First-principles data

Calculations on Ag4 Co1 Ir3 Te8 (R-3m, #166) with HSE06 (remark: doubtful: it includes the strain energy of another functional's geometry) yield an energy relative to the composition-weighted average of AgIrTe2 and AgCoTe2 in their R-3m forms of 5.099 meV per atom.
Calculations on Ag2CoIrTe4 (P2/m) with LDA (remark: doubtful: it includes the strain energy of another functional's geometry) yield an energy relative to the composition-weighted average of AgIrTe2 and AgCoTe2 in their R-3m forms of 19.54 meV per atom.
With PBEsol, we obtain for Ag4Co3IrTe8 (R-3m) (remark: doubtful: the cell and its end members may not have kept one structure) an energy relative to the composition-weighted average of AgIrTe2 and AgCoTe2 in their R-3m forms of 12.71 meV per atom.